The initial uptake of tetrakis(tert-butoxo)hafnium with no inhibitor on clean Cu(111) surface versus an a-Al$_{2}$O$_{3}$ surface with 7.2 OH groups per nm² (precursor pressure of 10 Pa) was studied in transition-state theory on r2SCAN+rVV10 (no better than guessing on published processes) (remark: this method missed its lab check on sticking probabilities; first steps on ideal surfaces, not a film's selectivity; one patch of a glass that a learned potential made; the slab has a lower form; this approach missed its lab check on selectivity; uptake on Al2O3 is rough), where its log10 of the Cu(111)/Al$_{2}$O$_{3}$ uptake rate ratio at 150 °C equals 0.0 and its log10 of the Cu(111)/Al$_{2}$O$_{3}$ uptake rate ratio at 250 °C equals -1.0.